| Formula | Space group | Case | Method | Remark | Result |
|---|---|---|---|---|---|
| monoclinic ordered TaRuSi0.5Ge0.5 | #6 | - | MS1 | doubtful: it includes the strain energy of another functional's geometry | ΔEf -0.2 eV/atom |
| V2Al | Cmcm | - | HSE06 | - | calculated bandgap 0.0 eV |
| CdMg2ZnTe4 | Pmm2 | - | HSE06 | - | density ρ 4.659 g/cm^3; nearest-neighbor distance averaged over all atoms 2.736 Å; a-axis length 4.519 Å; lattice parameter b 9.066 Å; cell length c 6.410 Å; mean Cd-site bond distance (CN = 4) 2.837 Å |
| monoclinic Sc2GeO5 | #15 | uniaxially strained by +1% along [010] | r²SCAN+rVV10 | - | electron band mass 0.78 m_e |
| tetragonal Be2Hg2MgS5 | #119 | - | PBEsol | - | elastic stiffness c13 62.08 GPa; elastic stiffness c33 108.9 GPa; elastic stiffness c44 26.06 GPa; polycrystalline Poisson's ratio ν (Hill average) 0.347; isotropic aggregate VP 4.548 km s⁻¹; polycrystalline shear wave velocity 2.200 km s⁻¹ |
| orthorhombic ZnPb2S2Se | #36 | - | r²SCANh | - | calculated bandgap 1.7 eV |
| tetragonal ordered NiMoSi1.5Ge0.5 | #99 | - | WC | - | D(E) averaged from about 0.2 eV below to about 0.2 eV above EF 0.747 states/eV per atom |
| tetragonal ordered Hf0.5Zr0.5CoPdZn | #115 | - | r2SCAN | doubtful: it includes the strain energy of another functional's geometry | ΔEf -0.4 eV/atom |